Crystal & Space group & Case & Theory & Workfunction [eV] \\
\hline
RuIrPdPt (100) surface & P4mm, no. 99 & top layer a half-occupied layer of RuPd, then IrPt & r²SCAN & 4.8 \\
Sr$_{2}$Pt$_{3}$AuSi$_{4}$ (100) surface & P$\bar{4}$m2, no. 115 & top layer SrPtAuSi$_{2}$, then SrPt$_{2}$Si$_{2}$ & r²SCAN & 3.9 \\
Mg2RhPt & Fm-3m & (111) surface, ending in half a plane of Pt over Mg & r²SCAN & 4.3 \\
Co$_{4}$Pt$_{5}$ (100) surface & I4/mmm, no. 139 & top layer a half-occupied layer of Co$_{2}$Pt, then Co$_{2}$Pt & r²SCAN & 4.6 \\